Within r2SCAN+U, Ba3CoRu2O9 (space group P-3m1) (remark: without LO-TO splitting) is found to have a highest optical phonon frequency at Γ of 707 cm^-1.

Within r2SCAN meta-GGA, cryolite-type Na₃GaF₆ (remark: without LO-TO splitting) is found to have a highest optical phonon frequency at Γ of 539 cm^-1.

LiAgV2O4F4 (space group P2/c) was studied in r2SCAN meta-GGA (remark: without LO-TO splitting), where its highest optical phonon frequency at Γ equals 977 cm^-1.

Within r2SCAN meta-GGA, ZrRuP (space group Pnma, No. 62) (remark: without LO-TO splitting) is found to have a highest optical phonon frequency at Γ of 381 cm^-1.

Within r2SCAN+rVV10, RbCaAs (space group P4/nmm, No. 129) (remark: without LO-TO splitting) is found to have a highest optical phonon frequency at Γ of 229 cm^-1.

Within r2SCAN meta-GGA, La₄AuO₇ (space group C2/m, No. 12) (remark: has imaginary modes; without LO-TO splitting) is found to have a highest optical phonon frequency at Γ of 564 cm^-1.

Within r2SCAN+rVV10, LaAlTe3 (space group C2/m) (remark: without LO-TO splitting) is found to have a highest optical phonon frequency at Γ of 351 cm^-1.

Within r2SCAN meta-GGA, SrBiO3 (space group C2/m) (remark: without LO-TO splitting) is found to have a highest optical phonon frequency at Γ of 542 cm^-1.

B₂S₂O₉ (space group C2, No. 5) was studied in r2SCAN+rVV10 (remark: without LO-TO splitting), where its highest optical phonon frequency at Γ equals 1447 cm^-1.

Within r2SCAN meta-GGA, Ag₂Mn₂AlS₆ (space group C2/m, No. 12) (remark: without LO-TO splitting) is found to have a highest optical phonon frequency at Γ of 356 cm^-1.

K₃AgCr₂O₈ (space group P-3m1, No. 164) was studied in r2SCAN meta-GGA (remark: has imaginary modes; without LO-TO splitting), where its highest optical phonon frequency at Γ equals 982 cm^-1.

normal spinel Mg₂SnO₄ was studied in r2SCAN meta-GGA (remark: without LO-TO splitting), where its highest optical phonon frequency at Γ equals 726 cm^-1.